First-principles data

Task: estimate the HSE06 result for an orthorhombic BiCa2Na3O6(001) slab (No. 70) (10.0 Å thick film).
Answer: nearest-neighbor distance averaged over all atoms 2.213 Å, film thickness (nucleus to nucleus) 8.153 Å and shortest interatomic distance 2.077 Å

Task: estimate the HSE06 result for a neutral La-site vacancy (V_La) in tetragonal Au2LaGe2 (No. 129) (40-site supercell, all Δμ = 0 relative to the elemental phases) (remark: doubtful: it includes the strain energy of another functional's geometry).
Answer: defect formation enthalpy ΔH_f 4.63 eV

Q: What does HISS give for full-Heusler AlAu2Sc?
A: The electronic DOS in a window of about ±0.4 eV centered on the Fermi energy is 0.322 states/eV per atom.

Q: What does r²SCAN give for a rhombohedral ordered Mg0.4Cd0.6S0.8Te0.2(11-20) slab (No. 160) (4.2 Å thick film)?
A: The EA is 3.44 eV.

Task: estimate the MS-PBEl result for cubic Zr3ScS (No. 221).
Answer: V/N 23.2 Å3/atom

Q: What does r²SCAN give for an orthorhombic CuPt2(001) slab (No. 63) (7.7 Å thick film)?
A: The surface formation energy is 2.07 J m⁻².

Q: What does HSE06 give for the (10-10) surface of C14 TiZn2 (P63/mmc) (13.0 Å film)?
A: The net magnetization is 0.53 μ_B/atom.

Task: estimate the HSE06 result for the (001) surface of YGaF6 (Fm-3m) (8.1 Å film).
Answer: calculated E_g (direct) 7.520 eV

Task: estimate the SevenNet-l3i5 (machine-learned potential) result for Sc6N5 (C2/m).
Answer: formation enthalpy -1.80 eV atom⁻¹

Q: What does r²SCAN+D3(BJ) give for a sheet of SbSeCl (P3m1) (1 layer)?
A: The cleavage energy is 0.26 J m⁻².

Task: estimate the HISS result for a (100) thin film of Ga3MgBa (thickness ~14 Å, Sn replacing the outermost Ga atoms).
Answer: electronic DOS in a window of about ±0.2 eV centered on the Fermi energy 0.281 states/eV per atom

Task: estimate the PBEsol result for an orthorhombic AlTaB(100) slab (No. 63) (9.9 Å thick film).
Answer: work function φ 4.50 eV

Q: What does r²SCAN give for a monoclinic WTi2CaO8(110) slab (No. 12) (14.1 Å thick film)?
A: The calculated band gap E_g is 2.58 eV.

Task: estimate the rVV10 result for Sn substituting for Ge (site 1 of 2) in Si4CGe3 (P-4m2) (1 in 12).
Answer: electronic DOS in a window of about ±0.4 eV centered on the Fermi energy 0.115 states/eV per atom

Task: estimate the BEEF-vdW result for HfZrTiS3Se3 (Cm).
Answer: V/N 25.0 Å3/atom

Q: What does HSE06 give for tetragonal Zn2RuZr3 (No. 123)?
A: The C33 is 168.5 GPa, the C44 is 70.52 GPa, the Voigt-Reuss-Hill Poisson ratio ν_VRH is 0.293, the polycrystalline P-wave velocity is 5.337 km s⁻¹, the polycrystalline transverse sound velocity is 2.888 km s⁻¹ and the Θ_D (elastic) is 366.1 K.